DFT results

With LAK on r²SCAN geometries, we obtain for an O atom (neighbours Ga at 1.77 Å (which has 3 O), Zn at 1.96 Å (5 O), Zn at 1.99 Å (4 O); 2.62 Å from the defect) at an O vacancy holding two H (charge +1; as two H on metals; the missing O was bonded to 2 Ga and 1 Zn; nearest metals Zn at 1.8 Å, Ga at 1.9 Å, Ga at 2.2 Å, Ga at 3.0 Å and Ga at 3.3 Å) in amorphous Ga-Zn oxide (Ga:Zn = 2:1) (remark: a learned potential made the glass; the structure isn't a minimum in HSE06; this form is never the stable one in HSE06) a ¹⁷O isotropic hyperfine coupling constant of -19.4 MHz, a ¹⁷O HFC tensor principal value of least magnitude of -2.4 MHz, an intermediate-magnitude principal component of the oxygen-17 hyperfine interaction of -2.7 MHz and a largest-magnitude principal component of the oxygen-17 hyperfine interaction of -53.2 MHz. Calculations on the intermediate in the aqueous cleavage of the Ge-H bond of GeH(GeH3)2-H (a cluster model of germanium) by OH⁻ (6 further explicit waters, etchant at 1 mol/L, direct path with no adduct; at this point: with the bond broken and a new group on the center) with ωB97M-V/SMD//B3LYP-D4 yield an IAO charge on the central Ge atom of 0.56 e, an intrinsic atomic orbital (IAO) charge of the departing hydrogen of -0.55 e and a bond order (Wiberg) of the new Ge–O linkage of 0.73. With transition-state theory on ωB97M-V//r²SCAN+rVV10, we obtain for the reaction OMe* + BuSH → SBu* + MeOH (BuSH = butanethiol) on low-cristobalite SiO2(101) carrying 4.9 surface-bound OCH3 species per nm² (surface cell area 1.63 nm², p = 10 Pa) (remark: r2SCAN+rVV10 missed its lab check on sticking probabilities) a log10 of the net rate per site in s⁻¹ at 150 °C, ignoring competing reactions of -20.1, a log10 of the net rate per site in s⁻¹ at 250 °C, ignoring competing reactions of -16.6, a log10 of the net rate per site in s⁻¹ at 350 °C, ignoring competing reactions of -14.2 and a log10 of the net rate per site in s⁻¹ at 450 °C, ignoring competing reactions of -12.4. Calculations on gaseous GeH(NMe2)2 (name: bis(dimethylamido)hydridogermanium) with ωB97X-D3(BJ) yield a net Hirshfeld charge on the Ge atom of 0.27 e, a q_Hirshfeld(terminal H on central Ge) of -0.07 e, a lowest Hirshfeld group charge among the N(CH3)2 ligands of -0.11 e, a max. Hirshfeld charge per NMe₂ ligand of -0.09 e, a Hirshfeld spin population on the Ge atom of 0.57 and an integrated spin density on the monoatomic H ligand of the central Ge (Hirshfeld partitioning) of 0.08.